crystal & symmetry & method & remark & energy of mixing ΔE$_{mix}$ (reference states: HfSe$_2$Cl$_2$ and HfSe$_2$Br$_2$, both in space group P$\bar{1}$) [meV per atom] \\
\hline
ordered HfSe$_2$Br$_{1.5}$Cl$_{0.5}$ & P1, #1 & vdW-DF-cx & doubtful: it includes the strain energy of another functional's geometry & 2.209 \\
HfSe$_2$BrCl & P1, #1 & vdW-DF-cx & doubtful: it includes the strain energy of another functional's geometry & 4.136 \\